crystal & symmetry & case & theory & E$_{ads}$ of CO (HSE06) [eV] \\
\hline
AgSn$_{2}$Te$_{3}$ (silver tin telluride) & Immm & (010)-oriented surface & the study of adsorption in HSE06 (starting from r2SCAN+rVV10's structures) & 0.04 \\